Relaxed structures from a DFT study of As on Ga's site at the P core of the Lomer edge dislocation in GaP (F-43m)

They can include metastable forms and reference structures, such as a clean host or a free molecule. Learned potentials proposed many of the starting structures, and made any amorphous part.

The defect in the dipole's cell (AsGa279P280, charge +2), relaxed in r2SCAN:
560
Lattice="19.1433 -19.3605 -1.9294 19.1434 19.3605 1.9258 0 0 15.4207" pbc="T T T"
Ga 19.178 -17.309 -0.002
P 17.368 -15.873 -0.004
P 21.184 -15.924 -0.003
Ga 19.66 -11.777 -0.004
Ga 23.494 -11.812 -0.003
Ga 15.917 -11.676 -0.01
Ga 12.129 -11.488 -0.048
P 25.492 -10.463 -0.003
P 21.593 -10.393 -0.003
P 14.075 -10.277 0.013
P 17.821 -10.342 -0.001
P 10.208 -10.237 -0.001
Ga 8.294 -6.405 -0.003
Ga 12.121 -6.405 -0.004
Ga 15.872 -6.31 -0.002
Ga 19.592 -6.225 -0.003
Ga 23.448 -6.215 -0.004
Ga 27.378 -6.135 -0.004
Ga 31.326 -6.136 -0.004
P 10.207 -5.159 -0.002
P 6.458 -5.022 -0.001
P 13.957 -5.023 -0.001
P 17.658 -4.844 -0.003
P 21.469 -4.832 -0.003
P 25.355 -4.776 -0.005
P 33.349 -4.776 -0.005
P 29.352 -4.661 -0.005
Ga 8.997 -1.189 -0.001
Ga 11.419 -1.19 -0.002
Ga 5.327 -0.792 -0.001
Ga 15.088 -0.792 -0.002
Ga 1.475 -0.719 0
Ga 18.941 -0.719 -0.002
Ga 22.819 -0.68 -0.003
Ga 35.885 -0.68 -0.004
Ga 26.767 -0.579 0.004
Ga 31.937 -0.578 0.003
P 18.791 -18.652 1.925
Ga 21.392 -14.56 1.925
Ga 17.578 -14.519 1.925
P 23.399 -13.207 1.925
P 19.531 -13.144 1.925
P 15.817 -12.994 1.926
Ga 14.068 -8.958 1.925
Ga 17.827 -8.999 1.925
Ga 21.6 -9.004 1.924
Ga 25.484 -9.033 1.924
Ga 10.207 -8.937 1.926
P 8.271 -7.697 1.927
P 12.144 -7.698 1.926
P 15.949 -7.629 1.926
P 19.691 -7.595 1.925
P 23.531 -7.618 1.924
P 27.418 -7.57 1.924
Ga 10.207 -3.878 1.926
Ga 6.578 -3.713 1.927
Ga 13.838 -3.713 1.926
Ga 17.462 -3.486 1.925
Ga 21.279 -3.459 1.924
Ga 25.214 -3.385 1.922
Ga 33.49 -3.385 1.922
Ga 29.352 -3.239 1.924
P 8.452 -2.428 1.927
P 11.963 -2.429 1.926
P 4.918 -2.129 1.927
P 15.497 -2.129 1.926
P 19.283 -2.069 1.925
P 23.141 -2.038 1.924
P 35.563 -2.039 1.923
P 27.149 -1.936 1.921
P 31.555 -1.936 1.921
Ga 7.86 1.829 1.927
Ga 12.556 1.829 1.926
Ga 3.889 2.008 1.927
Ga 16.527 2.008 1.926
Ga 20.381 2.052 1.925
Ga 24.154 2.1 1.923
Ga 34.55 2.099 1.922
P 10.207 2.98 1.926
P 5.988 3.326 1.926
P 14.427 3.325 1.926
P 18.375 3.436 1.925
P 22.191 3.486 1.923
P 25.75 3.759 1.914
P 32.953 3.758 1.912
P 29.351 4.109 1.924
Ga 8.269 7.408 1.926
Ga 12.147 7.408 1.926
Ga 16.066 7.548 1.926
Ga 19.901 7.582 1.924
Ga 23.643 7.685 1.916
Ga 27.43 7.873 1.88
P 10.208 8.876 1.926
P 14.068 8.897 1.926
P 17.967 8.966 1.926
P 21.739 9.019 1.926
P 25.485 9.084 1.94
Ga 16.112 13.145 1.925
Ga 19.967 13.135 1.925
Ga 23.688 13.051 1.924
P 18.091 14.529 1.925
P 21.901 14.516 1.925
Ga 27.668 2.537 1.951
Ga 31.035 2.539 1.951
P 14.075 -10.277 3.838
Ga 19.178 -17.309 3.853
P 17.369 -15.874 3.855
P 21.184 -15.924 3.853
Ga 19.66 -11.777 3.853
Ga 23.493 -11.812 3.852
Ga 15.917 -11.676 3.862
Ga 12.129 -11.488 3.901
P 25.491 -10.463 3.852
P 21.593 -10.394 3.851
P 17.821 -10.342 3.852
P 10.207 -10.237 3.853
Ga 8.294 -6.405 3.857
Ga 12.12 -6.405 3.856
Ga 15.871 -6.31 3.853
Ga 19.592 -6.226 3.852
Ga 23.448 -6.216 3.852
Ga 27.377 -6.137 3.852
Ga 31.327 -6.138 3.852
P 10.207 -5.159 3.854
P 6.458 -5.023 3.854
P 13.957 -5.023 3.854
P 17.658 -4.844 3.853
P 21.469 -4.832 3.852
P 25.354 -4.776 3.852
P 33.349 -4.777 3.852
P 29.352 -4.664 3.852
Ga 8.997 -1.189 3.855
Ga 11.419 -1.19 3.854
Ga 5.327 -0.792 3.854
Ga 15.088 -0.792 3.853
Ga 1.476 -0.72 3.855
Ga 18.94 -0.72 3.853
Ga 22.816 -0.683 3.852
Ga 35.887 -0.684 3.851
Ga 26.75 -0.61 3.851
Ga 31.953 -0.61 3.851
P 7.425 0.513 3.854
P 12.989 0.513 3.854
P 3.52 0.663 3.855
P 16.895 0.663 3.853
P 20.767 0.708 3.853
P 24.65 0.777 3.853
P 34.054 0.777 3.851
P 28.232 1.259 3.852
P 30.472 1.26 3.85
Ga 10.208 4.446 3.854
Ga 6.148 4.709 3.854
Ga 14.267 4.708 3.853
Ga 18.168 4.801 3.853
Ga 21.983 4.841 3.853
Ga 25.633 5.035 3.853
Ga 33.069 5.032 3.852
As 29.352 5.346 3.854
P 8.245 5.964 3.854
P 12.17 5.963 3.853
P 16.159 6.153 3.853
P 20.029 6.215 3.853
P 23.742 6.368 3.852
P 27.416 6.565 3.853
P 31.287 6.565 3.853
Ga 10.208 10.318 3.853
Ga 14.076 10.327 3.853
Ga 17.96 10.356 3.853
Ga 21.733 10.362 3.853
Ga 25.491 10.403 3.852
P 16.029 11.742 3.853
P 23.61 11.733 3.852
P 12.142 11.79 3.853
P 19.868 11.765 3.853
Ga 18.281 15.901 3.853
Ga 22.097 15.875 3.853
P 20.276 17.292 3.853
P 18.792 -18.652 5.781
Ga 21.404 -14.559 5.781
Ga 17.599 -14.515 5.784
P 23.408 -13.206 5.78
P 19.549 -13.144 5.781
P 15.848 -13.001 5.785
Ga 14.064 -8.975 5.779
Ga 17.827 -9 5.781
Ga 21.6 -9.004 5.78
Ga 25.484 -9.033 5.78
Ga 10.207 -8.948 5.799
P 8.271 -7.704 5.78
P 12.144 -7.705 5.779
P 15.944 -7.637 5.775
P 19.691 -7.595 5.779
P 23.531 -7.618 5.78
P 27.418 -7.57 5.78
Ga 10.207 -3.879 5.783
Ga 6.578 -3.714 5.782
Ga 13.838 -3.714 5.782
Ga 17.462 -3.486 5.78
Ga 21.279 -3.459 5.78
Ga 25.214 -3.384 5.781
Ga 33.489 -3.385 5.781
Ga 29.352 -3.239 5.779
P 8.452 -2.429 5.782
P 11.963 -2.43 5.782
P 4.918 -2.13 5.782
P 15.497 -2.13 5.781
P 19.283 -2.069 5.78
P 23.141 -2.038 5.78
P 35.563 -2.039 5.78
P 27.149 -1.935 5.782
P 31.555 -1.935 5.782
Ga 7.859 1.829 5.782
Ga 12.556 1.829 5.781
Ga 3.889 2.008 5.782
Ga 16.527 2.008 5.78
Ga 20.38 2.052 5.78
Ga 24.154 2.1 5.782
Ga 34.55 2.099 5.781
Ga 27.667 2.538 5.753
Ga 31.039 2.536 5.751
P 10.207 2.98 5.781
P 5.988 3.326 5.782
P 14.427 3.326 5.781
P 18.374 3.436 5.781
P 22.191 3.486 5.783
P 25.75 3.759 5.791
P 32.955 3.758 5.792
P 29.354 4.107 5.782
Ga 8.269 7.408 5.781
Ga 12.147 7.408 5.781
Ga 16.066 7.548 5.781
Ga 19.901 7.582 5.781
Ga 23.643 7.685 5.789
Ga 27.43 7.873 5.825
P 10.208 8.875 5.781
P 14.068 8.897 5.781
P 17.967 8.966 5.78
P 21.739 9.019 5.779
P 25.485 9.084 5.765
Ga 16.113 13.144 5.781
Ga 19.967 13.135 5.781
Ga 23.688 13.051 5.78
P 18.091 14.528 5.781
P 21.901 14.516 5.78
Ga 19.181 -17.308 7.709
P 17.375 -15.873 7.709
P 21.189 -15.924 7.708
Ga 19.665 -11.775 7.709
Ga 23.497 -11.811 7.708
Ga 15.92 -11.671 7.713
Ga 12.152 -11.496 7.726
P 25.494 -10.462 7.708
P 21.597 -10.392 7.708
P 10.208 -10.259 7.711
P 14.085 -10.265 7.709
P 17.827 -10.341 7.708
Ga 8.293 -6.411 7.711
Ga 12.121 -6.412 7.711
Ga 15.87 -6.316 7.705
Ga 19.592 -6.226 7.707
Ga 23.448 -6.215 7.708
Ga 27.378 -6.135 7.707
Ga 31.326 -6.136 7.707
P 10.208 -5.164 7.708
P 6.459 -5.026 7.708
P 13.957 -5.027 7.708
P 17.656 -4.848 7.705
P 21.468 -4.832 7.707
P 25.355 -4.775 7.708
P 33.349 -4.776 7.708
P 29.352 -4.661 7.708
Ga 8.997 -1.19 7.71
Ga 11.419 -1.19 7.709
Ga 5.327 -0.792 7.71
Ga 15.088 -0.792 7.709
Ga 1.476 -0.72 7.71
Ga 18.94 -0.72 7.708
Ga 22.819 -0.68 7.708
Ga 35.885 -0.68 7.707
Ga 26.767 -0.58 7.701
Ga 31.937 -0.578 7.701
P 7.426 0.513 7.71
P 12.989 0.512 7.709
P 3.52 0.663 7.71
P 16.895 0.663 7.708
P 20.768 0.709 7.708
P 24.65 0.781 7.709
P 34.055 0.781 7.709
P 28.229 1.309 7.695
P 30.473 1.309 7.695
Ga 10.208 4.446 7.709
Ga 6.154 4.709 7.709
Ga 14.262 4.708 7.709
Ga 18.156 4.802 7.709
Ga 21.961 4.845 7.712
Ga 25.638 5.084 7.722
Ga 33.066 5.084 7.722
Ga 29.353 5.42 7.739
P 8.248 5.964 7.709
P 12.168 5.964 7.709
P 16.151 6.154 7.709
P 20.011 6.216 7.709
P 23.712 6.36 7.711
P 27.401 6.566 7.719
P 31.305 6.566 7.721
Ga 10.208 10.318 7.709
Ga 14.076 10.327 7.709
Ga 17.961 10.356 7.708
Ga 21.734 10.361 7.708
Ga 25.496 10.387 7.707
P 16.029 11.742 7.709
P 23.615 11.725 7.702
P 12.142 11.791 7.709
P 19.869 11.765 7.707
Ga 18.281 15.901 7.708
Ga 22.097 15.875 7.708
P 20.276 17.292 7.708
P 18.793 -18.653 9.635
Ga 21.405 -14.558 9.635
Ga 17.599 -14.512 9.635
P 23.409 -13.206 9.635
P 19.551 -13.143 9.635
P 15.847 -13 9.636
Ga 10.207 -8.956 9.637
Ga 14.073 -8.964 9.636
Ga 17.829 -8.999 9.636
Ga 21.602 -9.002 9.636
Ga 25.486 -9.031 9.635
P 8.271 -7.707 9.637
P 12.144 -7.708 9.636
P 15.952 -7.629 9.636
P 19.693 -7.594 9.636
P 23.533 -7.616 9.636
P 27.419 -7.567 9.636
Ga 10.208 -3.883 9.636
Ga 6.577 -3.716 9.636
Ga 13.838 -3.717 9.636
Ga 17.461 -3.49 9.635
Ga 21.28 -3.458 9.635
Ga 25.22 -3.375 9.633
Ga 33.484 -3.376 9.632
Ga 29.353 -3.228 9.633
P 8.452 -2.431 9.637
P 11.963 -2.432 9.636
P 4.918 -2.131 9.637
P 15.497 -2.131 9.636
P 19.282 -2.071 9.635
P 23.141 -2.037 9.635
P 35.562 -2.037 9.634
P 27.154 -1.921 9.631
P 31.55 -1.921 9.63
Ga 7.86 1.829 9.637
Ga 12.555 1.829 9.636
Ga 3.891 2.008 9.637
Ga 16.525 2.007 9.636
Ga 20.378 2.052 9.636
Ga 24.158 2.11 9.638
Ga 34.546 2.11 9.637
Ga 27.693 2.575 9.637
Ga 31.012 2.573 9.637
P 10.207 2.979 9.636
P 5.99 3.326 9.637
P 14.425 3.326 9.636
P 18.371 3.436 9.636
P 22.185 3.487 9.637
P 25.749 3.762 9.64
P 32.955 3.761 9.639
P 29.353 4.112 9.627
Ga 8.27 7.409 9.637
Ga 12.146 7.408 9.636
Ga 16.063 7.549 9.636
Ga 19.895 7.585 9.637
Ga 23.64 7.69 9.639
P 10.208 8.877 9.637
P 14.066 8.898 9.637
P 17.962 8.968 9.637
P 21.733 9.021 9.635
P 25.475 9.096 9.636
Ga 23.69 13.046 9.632
Ga 16.112 13.145 9.637
Ga 19.967 13.134 9.636
P 18.091 14.528 9.636
P 21.903 14.513 9.633
Ga 27.408 7.864 9.65
Ga 12.152 -11.496 11.547
Ga 19.181 -17.308 11.562
P 17.375 -15.874 11.561
P 21.189 -15.925 11.562
Ga 19.665 -11.776 11.562
Ga 23.497 -11.811 11.562
Ga 15.919 -11.672 11.56
P 25.494 -10.462 11.562
P 21.597 -10.392 11.563
P 10.208 -10.259 11.562
P 14.085 -10.265 11.563
P 17.827 -10.341 11.564
Ga 8.293 -6.411 11.562
Ga 12.122 -6.411 11.562
Ga 15.87 -6.315 11.566
Ga 19.593 -6.226 11.563
Ga 23.451 -6.211 11.563
Ga 27.379 -6.131 11.562
Ga 31.325 -6.132 11.562
P 10.208 -5.164 11.565
P 6.459 -5.025 11.565
P 13.957 -5.026 11.565
P 17.657 -4.847 11.565
P 21.469 -4.831 11.563
P 25.358 -4.768 11.562
P 33.346 -4.769 11.562
P 29.352 -4.655 11.562
Ga 8.997 -1.19 11.563
Ga 11.419 -1.191 11.562
Ga 5.328 -0.793 11.564
Ga 15.087 -0.793 11.563
Ga 1.476 -0.72 11.564
Ga 18.94 -0.72 11.562
Ga 22.82 -0.678 11.563
Ga 35.883 -0.678 11.562
Ga 26.772 -0.58 11.562
Ga 31.932 -0.581 11.562
P 7.426 0.512 11.564
P 12.989 0.512 11.563
P 3.521 0.662 11.565
P 16.894 0.662 11.563
P 20.766 0.708 11.562
P 24.651 0.78 11.563
P 34.053 0.78 11.561
P 28.231 1.294 11.562
P 30.474 1.293 11.561
Ga 10.208 4.446 11.564
Ga 6.155 4.709 11.564
Ga 14.262 4.708 11.564
Ga 18.155 4.802 11.563
Ga 21.962 4.848 11.563
Ga 25.645 5.091 11.563
Ga 33.059 5.09 11.562
Ga 29.352 5.371 11.562
P 8.249 5.964 11.564
P 12.167 5.964 11.564
P 16.15 6.154 11.564
P 20.009 6.217 11.563
P 23.713 6.361 11.563
P 27.414 6.561 11.562
P 31.29 6.56 11.562
Ga 10.209 10.319 11.564
Ga 14.074 10.329 11.564
Ga 17.958 10.358 11.564
Ga 21.731 10.362 11.563
Ga 25.486 10.397 11.563
P 16.027 11.744 11.565
P 23.608 11.733 11.563
P 12.141 11.793 11.565
P 19.866 11.766 11.564
Ga 18.28 15.902 11.563
Ga 22.098 15.871 11.563
P 20.277 17.29 11.563
P 18.791 -18.651 13.491
Ga 21.403 -14.559 13.489
Ga 17.599 -14.515 13.487
P 23.408 -13.207 13.49
P 19.549 -13.144 13.49
P 15.847 -13.001 13.488
Ga 14.064 -8.973 13.492
Ga 17.827 -9 13.49
Ga 21.6 -9.003 13.49
Ga 25.485 -9.032 13.49
Ga 10.207 -8.946 13.475
P 8.271 -7.703 13.493
P 12.145 -7.704 13.493
P 15.945 -7.636 13.497
P 19.691 -7.595 13.491
P 23.532 -7.617 13.489
P 27.418 -7.568 13.489
Ga 10.208 -3.879 13.49
Ga 6.578 -3.713 13.491
Ga 13.838 -3.714 13.491
Ga 17.463 -3.485 13.491
Ga 21.281 -3.458 13.49
Ga 25.22 -3.374 13.492
Ga 33.484 -3.375 13.492
Ga 29.353 -3.228 13.492
P 8.452 -2.428 13.492
P 11.963 -2.43 13.491
P 4.918 -2.129 13.492
P 15.497 -2.13 13.491
P 19.284 -2.068 13.491
P 23.142 -2.036 13.49
P 35.561 -2.037 13.489
P 27.154 -1.92 13.494
P 31.55 -1.921 13.494
Ga 7.861 1.829 13.492
Ga 12.555 1.829 13.491
Ga 3.891 2.008 13.492
Ga 16.525 2.007 13.49
Ga 20.379 2.052 13.489
Ga 24.158 2.11 13.488
Ga 34.546 2.11 13.486
Ga 27.693 2.574 13.487
Ga 31.012 2.573 13.486
P 10.207 2.979 13.492
P 5.991 3.326 13.492
P 14.425 3.325 13.491
P 18.371 3.436 13.491
P 22.185 3.487 13.489
P 25.749 3.762 13.485
P 32.955 3.761 13.485
P 29.353 4.112 13.498
Ga 8.27 7.409 13.492
Ga 12.147 7.408 13.492
Ga 16.063 7.549 13.491
Ga 19.896 7.585 13.49
Ga 23.64 7.69 13.486
Ga 27.408 7.864 13.474
P 10.208 8.876 13.492
P 14.066 8.898 13.492
P 17.963 8.967 13.491
P 21.733 9.02 13.491
P 25.475 9.096 13.49
Ga 23.689 13.046 13.493
Ga 16.11 13.149 13.492
Ga 19.967 13.135 13.492
P 18.091 14.53 13.492
P 21.902 14.514 13.493
P 7.426 0.513 15.42
P 12.989 0.513 15.419
P 3.52 0.663 15.42
P 16.895 0.663 15.418
P 20.768 0.709 15.418
P 24.65 0.782 15.417
P 34.055 0.781 15.415
P 28.23 1.309 15.429
P 30.474 1.309 15.429
Ga 10.208 4.446 15.419
Ga 6.154 4.708 15.419
Ga 14.262 4.708 15.419
Ga 18.156 4.801 15.418
Ga 21.961 4.845 15.415
Ga 25.639 5.084 15.404
Ga 33.065 5.083 15.403
Ga 29.353 5.419 15.386
P 8.248 5.964 15.419
P 12.168 5.964 15.419
P 16.151 6.153 15.419
P 20.011 6.216 15.418
P 23.713 6.359 15.414
P 27.401 6.566 15.406
P 31.304 6.566 15.404
Ga 10.208 10.319 15.419
Ga 14.075 10.328 15.419
Ga 17.96 10.356 15.418
Ga 21.733 10.361 15.417
Ga 25.495 10.387 15.419
P 16.028 11.743 15.418
P 23.615 11.725 15.424
P 12.142 11.792 15.418
P 19.869 11.765 15.419
Ga 18.279 15.903 15.419
Ga 22.096 15.875 15.419
P 20.275 17.293 15.419
